Computed values

crystal, case, theory, remark, E_ads of the molecule (negative = bound) [eV]
a-HfO2 (6.7 OH/nm²), "MoO2Cl2 adsorbed on a full inhibitor layer of aniline (bound by aniline + OH* → C6H6N* + H2O; 4.2 per nm²), lateral cell area: 1.19 nm²", rev-vdW-DF2//r2SCAN+rVV10, not checked against measurements; one patch of a glass that a learned potential made, -0.35
a-Al2O3 (7.2 OH/nm²), "MoO2Cl2 adsorbed on a full inhibitor layer of chlorotrimethylsilane (bound by SiMe3Cl + H* → SiC3H9* + HCl; 2.7 per nm²), lateral cell area: 1.11 nm²", HSE06-D3(BJ)//r2SCAN+rVV10, not checked against measurements; one patch of a glass that a learned potential made; the slab has a lower form, -0.73
O-terminated TiN(111) with 1 ML O on the sites of the next N layer and H on 1/3 of the O atoms, "dicarbonyl(cyclopentadienyl)(ethyl)ruthenium adsorbed, lateral cell area: 0.93 nm²", r2SCAN+rVV10, not checked against measurements, -0.96
amorphous Si3N4 with surface densities of 4.3 NH2 and 4.3 NH per nm², "bis(tert-butylimido)bis(dimethylamido)molybdenum adsorbed on a full inhibitor layer of butanal (bound by butanal → C4H8O*; 0.9 per nm²), lateral cell area: 1.16 nm²", r2SCAN+rVV10, not checked against measurements; crowded by its periodic images; one patch of a glass that a learned potential made; the slab has a lower form, -1.23
clean (0001) surface of cobalt, "bis(cyclopentadienyl)cobalt adsorbed, lateral cell area: 0.84 nm²", RPBE//r2SCAN+rVV10, not checked against measurements; crowded by its periodic images; the adsorbed molecule has a nearly broken bond, 0.95
clean (110) surface of tungsten, "Mo(CO)6 adsorbed on a full inhibitor layer of 2,2,6,6-tetramethyl-3,5-heptanedione (enol) (bound by Hthd → C11H19O2* + ½ H2; 1.3 per nm²), lateral cell area: 1.48 nm²", optB88-vdW//r2SCAN+rVV10, not checked against measurements; it binds more strongly between the inhibitors; its electronic state is in doubt, -0.67
a-SiO2 (4.1 OH/nm²), "(2,4-dimethylpentadienyl)(ethylcyclopentadienyl)ruthenium adsorbed on a full inhibitor layer of acetic acid (bound by AcOH + OH* → C2H3O2* + H2O; 3.4 per nm²), lateral cell area: 1.45 nm²", optB88-vdW//r2SCAN+rVV10, not checked against measurements; crowded by its periodic images; one patch of a glass that a learned potential made; the slab has a lower form, -1.05
clean (0001) surface of ruthenium, "HfI4 adsorbed on a full inhibitor layer of acetylacetone (enol) (bound by Hacac → C5H7O2* + ½ H2; 2.5 per nm²), less one molecule per cell,, lateral cell area: 1.57 nm²", r2SCAN+rVV10, not checked against measurements, -2.04
clean (110) surface of molybdenum, "(tert-butylimido)tris(dimethylamido)tantalum adsorbed, lateral cell area: 1.12 nm²", optB88-vdW//r2SCAN+rVV10, not checked against measurements, -3.70
clean (111) surface of copper, "(dimethylamino)trimethylsilane adsorbed, lateral cell area: 0.88 nm²", r2SCAN+rVV10, -, -0.93